Calculated properties

B interstitial transport along the (131) twin in C54-structured TiSi2, with a the shortest axis and c the longest | RPBE (remark: not checked against measurements) | defect segregation energy with respect to bulk TiSi2 (negative = bound) -0.31 eV